| Formula | System | Theory | Remark | Result |
|---|---|---|---|---|
| direct conversion of solid Mo$_{2}$Cl$_{10}$ into Mo$_{2}$Cl$_{10}$ vapor | Pnma molecular crystal, 4 f.u. per primitive cell | r2SCAN-D4//rev-vdW-DF2 | the same calculation in rev-vdW-DF2 missed its lab check on differences between like compounds; the crystal's electronic state is unsure | static sublimation energy (no vibrations) 110.9 kJ/mol; sublimation enthalpy at 298 K 106.1 kJ/mol; D4 dispersion part of the static sublimation energy 73.1 kJ/mol |
| solid C9H27PSi3 (SMILES C[Si](C)(C)P([Si](C)(C)C)[Si](C)(C)C) | molecular solid crystallizing in P21/c, primitive cell containing 4 formula units | PBE0-D4//rev-vdW-DF2 | the same calculation in rev-vdW-DF2 missed its lab check on differences between like compounds | static sublimation energy (no vibrations) 83.3 kJ/mol; sublimation enthalpy at 298 K 79.8 kJ/mol; D4 dispersion part of the static sublimation energy 96.6 kJ/mol |
| solid C2H6Cl3NOSi (SMILES CN(C)O[Si](Cl)(Cl)Cl) | molecular solid crystallizing in P21/c, primitive cell containing 8 formula units | rev-vdW-DF2 | this method missed its lab check on differences between like compounds; this functional's sublimation energies depend on the pseudopotentials | static sublimation energy (no vibrations) 68.0 kJ/mol; sublimation enthalpy at 298 K (estimated as the static energy minus 2RT) 63.0 kJ/mol; energy to separate the crystal into unrelaxed molecules 68.4 kJ/mol; energy change of a free molecule on relaxing from its shape in the crystal -0.4 kJ/mol |
| solid SbBr3 | molecular crystal, space group Pnma | r2SCAN-D4//rev-vdW-DF2 | the same calculation in rev-vdW-DF2 missed its lab check on differences between like compounds; the crystal's bond lengths may be wrong, to judge by measurements | static sublimation energy (no vibrations) 68.6 kJ/mol; sublimation enthalpy at 298 K 63.8 kJ/mol; D4 dispersion part of the static sublimation energy 36.7 kJ/mol |
| the sublimation Al2(C12H27O4Si)2(Me)4(s) → Al2(C12H27O4Si)2(Me)4(g) (C12H27O4Si has SMILES CC(C)(C)O[Si]([O-])(OC(C)(C)C)OC(C)(C)C) | molecular crystal, space group Pnn2, 2 formula units per primitive cell | r2SCAN-D4//rev-vdW-DF2 | the same calculation in rev-vdW-DF2 missed its lab check on differences between like compounds | static sublimation energy (no vibrations) 135.6 kJ/mol; sublimation enthalpy at 298 K (estimated as the static energy minus 2RT) 130.7 kJ/mol; D4 dispersion part of the static sublimation energy 106.2 kJ/mol |
| the sublimation Ga2(NEt2)2(tBu)2H2(s) → Ga2(NEt2)2(tBu)2H2(g) | molecular crystal, space group P21/c, 2 formula units per primitive cell | rev-vdW-DF2 | this method missed its lab check on differences between like compounds; this functional's sublimation energies depend on the pseudopotentials | static sublimation energy (no vibrations) 119.2 kJ/mol; sublimation enthalpy at 298 K (estimated as the static energy minus 2RT) 114.3 kJ/mol; energy to separate the crystal into unrelaxed molecules 122.1 kJ/mol; energy change of a free molecule on relaxing from its shape in the crystal -2.9 kJ/mol |
| solid Ge3NH9 (SMILES [GeH3][N]([GeH3])[GeH3]) | molecular crystal, space group P$\bar{1}$, Z = 2 in the primitive cell, hypothetical structure based on the Si analogue | r2SCAN+rVV10//rev-vdW-DF2 | the same calculation in rev-vdW-DF2 missed its lab check on differences between like compounds | static sublimation energy (no vibrations) 57.9 kJ/mol; sublimation enthalpy at 298 K 52.6 kJ/mol |
| solid Mg(tmeda)(hfac)2 | molecular solid crystallizing in C2/c, primitive cell containing 2 formula units | rev-vdW-DF2 | this method missed its lab check on differences between like compounds; this functional's sublimation energies depend on the pseudopotentials | static sublimation energy (no vibrations) 121.9 kJ/mol; sublimation enthalpy at 298 K (estimated as the static energy minus 2RT) 117.0 kJ/mol; energy to separate the crystal into unrelaxed molecules 126.2 kJ/mol; energy change of a free molecule on relaxing from its shape in the crystal -4.2 kJ/mol |
| solid Y(C8H17N2)3 (C8H17N2 has SMILES CC[N-]C(C)=NC(C)(C)C) | molecular crystal, space group P21/c, Z = 4 in the primitive cell, hypothetical structure based on the Gd analogue | PBE0-D4//rev-vdW-DF2 | the same calculation in rev-vdW-DF2 missed its lab check on differences between like compounds | static sublimation energy (no vibrations) 123.3 kJ/mol; sublimation enthalpy at 298 K (estimated as the static energy minus 2RT) 118.4 kJ/mol; D4 dispersion part of the static sublimation energy 151.0 kJ/mol |
| sublimation 1/2 Al2(NEt2)2(tBu)2Cl2(s) → AlC8ClH19N(g) | hypothetical molecular crystal isostructural with the Ga analogue, space group P$\bar{1}$, 1 f.u. per primitive cell | r2SCAN+rVV10//rev-vdW-DF2 | the same calculation in rev-vdW-DF2 missed its lab check on differences between like compounds | static sublimation energy (no vibrations) 201.3 kJ/mol; sublimation enthalpy at 298 K 195.4 kJ/mol |
| solid Pr(C5HMe4)3 (C5HMe4 has SMILES Cc1c(C)c(C)[cH-]c1C) | molecular solid crystallizing in R$\bar{3}$, primitive cell containing 2 formula units | r2SCAN-D4//rev-vdW-DF2 | the same calculation in rev-vdW-DF2 missed its lab check on differences between like compounds | static sublimation energy (no vibrations) 134.6 kJ/mol; sublimation enthalpy at 298 K 130.3 kJ/mol; D4 dispersion part of the static sublimation energy 91.0 kJ/mol |
| solid C8H22Cl2Ge3N2 (SMILES [CH3][Ge]([CH3])([CH3])[N]1CC[N]([Ge]([CH3])([CH3])[CH3])[Ge]1([Cl])[Cl]) | molecular crystal, space group Pbcn, 4 formula units per primitive cell, hypothetical packing copied from the Si analogue | PBE0-D4//rev-vdW-DF2 | the same calculation in rev-vdW-DF2 missed its lab check on differences between like compounds | static sublimation energy (no vibrations) 101.6 kJ/mol; sublimation enthalpy at 298 K (estimated as the static energy minus 2RT) 96.6 kJ/mol; D4 dispersion part of the static sublimation energy 109.4 kJ/mol |